Simulation summary

Q: What does PBE give for CaMg3O4 (space group Pm-3m)?
A: The E_mix (ref. CaO and MgO, both Fm-3m) is 136.4 meV per atom.